DFT results

r2SCAN gives Ag4CuAuN2Te8 in P-4 (remark: doubtful: the cell and its end members may not have kept one structure) an energy relative to the composition-weighted average of Ag2CuNTe4 and Ag2AuNTe4 in their P-421m forms of 0.221 meV/atom.